Calculated properties

amorphous Sb15Ge11Te74 was studied in r2SCAN with HSE06's shift (remark: a learned potential made the glass; this method failed a lab check: Tauc gap, between like materials), where its calculated optical gap E_opt from Tauc extrapolation equals 0.628 eV.

Within r2SCAN+rVV10, a-Zn0.66In0.34O1.17 (remark: a learned potential made the glass) is found to have an isochoric specific heat capacity from harmonic phonons at 100 K of 0.207 J/g·K, an isochoric specific heat capacity from harmonic phonons at 150 K of 0.292 J/g·K, an isochoric specific heat capacity from harmonic phonons at 200 K of 0.356 J/g·K, an isochoric specific heat capacity from harmonic phonons at 250 K of 0.401 J/g·K, an isochoric specific heat capacity from harmonic phonons at room temperature of 0.433 J/g·K and an isochoric specific heat capacity from harmonic phonons at 400 K of 0.472 J/g·K.

Within r2SCAN, amorphous W70N30 (remark: a learned potential made the glass; this method failed its lab check) is found to have a κ_tot at 100 K of 1.66 W/(m K), a κ_tot at 150 K of 2.33 W/(m K), a κ_tot at 200 K of 2.97 W/(m K), a κ_tot at 250 K of 3.61 W/(m K), a κ_tot at 400 K of 5.56 W/(m K) and a κ_tot at 500 K of 6.88 W/(m K).

a-Ge0.18Te0.58Se0.24 was studied in r2SCAN with HSE06's shift (remark: a learned potential made the glass; this method failed a lab check: Tauc gap, between like materials), where its calculated optical gap E_opt from Tauc extrapolation equals 0.852 eV.